According to PBEsol ΔSCF on r2SCAN+rVV10 geometries, a surface Mo atom (bonded to O and 10 Mo, and to Cl of the adsorbate; 1.1 Å below the adsorbate-free surface's top heavy atom) beside intact adsorbed AlMe2Cl on O(2×1)/Mo(110) with threefold-hollow adsorption at θ_O = 0.5 (coverage 0.89 × 10¹⁴ cm⁻²) (remark: its lab check passed, but had no case like this; at best metastable, as a reacted form is lower) has a BE(Mo 3d5/2) relative to the Fermi edge with single-line experimental calibration of 228.14 eV and a Mo 3d5/2 chemical shift referenced to the substrate's own Mo 3d5/2 line of 0.24 eV.